Compound  Case  Theory  Remark  Adsorption energy prior to reaction, negative for binding [eV]  Reaction energy from separated reactants to separated products [eV]  Reaction energy from separated reactants to separated products, best site found [eV]  pre-desorption reaction energy, from separated reactants to adsorbed products [eV]
Si(100)-(2×1)-H with singly H-terminated dimer atoms  reaction Si-H* + Ir(acac)3 → Si-Ir(acac)2* + Hacac (ligand exchange on a hydrogen-ended surface), slab model with a 1.18 nm² lateral cell  r2SCAN+rVV10  not checked against measurements; a structure isn't fully relaxed  -0.64  0.74  -0.17  -0.25